First-principles data

orthorhombic In3AsS2 (space group Immm, #71) | optPBE-vdW | near-Fermi-level density of states (DOS, window half-width ≈ 0.4 eV) 0.259 states/eV per atom
orthorhombic ZrNbCN (space group Pmm2, #25), neutral zirconium vacancy (VZr) (next to 2 C and 4 N), supercell of 32 atoms | optB88-vdW | near-Fermi-level density of states (DOS, window half-width ≈ 0.4 eV) 0.332 states/eV per atom